Simulation summary

Task: estimate the RPBE//r²SCAN+rVV10 result for the removal of one surface atom as CF4(g) on F-substituted H/4H-SiC(000-1) (one H atop each outermost C, 9.2 H per nm² replaced) (surface unit cell of 0.98 nm²) (remark: not checked against measurements; a rebuilt layer, which a real surface needn't reach; an upper bound; on the hexagonally stacked one of this polytype's two terraces; this coverage is unstable against its neighbours, or a lower structure was missed).
Answer: removal energy (at the easiest site found, with any ligands taken from the surface) 12.00 eV

Q: What does HSE06//r²SCAN+rVV10 give for the removal of one surface atom as GeCl2(g) on Ge(110), with one H on each top Ge atom, after replacing 2.2 H per nm² by Cl (1.36 nm² cell) (remark: not checked against measurements; an upper bound)?
A: The removal energy (at the easiest site found, with any ligands taken from the surface) is 3.58 eV.